Simulation summary

Sb₂Se₃, sheet
functional: DFT-PBEsol
electron affinity χ: 4.9 eV

Li₂TaNbO₆ (R3), Cd on the Li site (Cd_Li) (site 1 of 2), sublattice concentration 1/8
functional: PW91
remark: doubtful: it includes the strain energy of another functional's geometry
substitution energy E_sub: 3.7 eV

Sn2GeSi (R3m), neutral Si-on-Ge antisite, 28-atom cell
functional: DFT-PBE
mean radial displacement of the defect's first coordination shell (positive outward): -0.040 Å
largest atomic shift in the host crystal: 0.041 Å

Ge₃C (P3m1), (11-20)-oriented surface, 7.1 Å thick
functional: DFT-PBE
remark: doubtful: the gap is so narrow that the bands may be crossed or inverted
calculated direct band gap: 0.419 eV

Mo₂CuNiAl₈ (P4/mmm)
functional: DFT-PBEsol
cell parameter a: 6.106 Å
c: 5.516 Å

PtNiCu₂ (C2/m), (010)-oriented surface, 6.6 Å thick
functional: PET-OMat-S (machine-learned potential)
E_surf: 2.0 J/m²

PtPdGeSi (Pmc2₁)
functional: MS2
density of states N(E) averaged over approximately EF ± 0.2 eV: 0.236 states/eV per atom

ordered Mg₀.₄Zn₀.₆O (Imm2)
functional: MACE-MPA-0 (machine-learned potential)
Hill-averaged shear modulus GH: 43.33 GPa
Hill-averaged Young's modulus: 116.3 GPa
polycrystalline Poisson's ratio ν (Hill average): 0.342